Computed values

Q: What does HSE give for the (101) surface of RhNi2Al3 (P4/mmm) (13.8 Å film)?
A: The theoretical band gap is 0.00 eV.

Q: What does HSE give for a (100) slab of InTlSe (roughly 11 angstroms thick, using the ordered phase's crystallographic axes, outermost thallium atoms replaced by potassium)?
A: The theoretical band gap is 0.61 eV.

Q: What does HSE06@PBE give for Sn2CdZnO6 (R3, no. 146)?
A: The theoretical band gap is 2.62 eV.

Q: What does WC give for a (111) slab of Ti3Te (≈7 Å thick, Ti → Hf substitution at the outermost Ti sites)?
A: The theoretical band gap is 0.00 eV.

Q: What does HSE give for Pd2W(100) (Immm, no. 71) (film thickness 6.9 Å)?
A: The theoretical band gap is 0.00 eV.

Task: estimate the r²SCAN result for Zn2Au5(001) (C2/c, no. 15) (film thickness 7.3 Å).
Answer: theoretical band gap 0.00 eV

Q: What does HISS give for CuPd2Fe (I4/mmm, no. 139)?
A: The theoretical band gap is 0.00 eV.

Q: What does HSE12s give for ordered CdS0.25Se0.75(010) (C2/m, no. 12) (film thickness 3.9 Å)?
A: The theoretical band gap is 1.80 eV.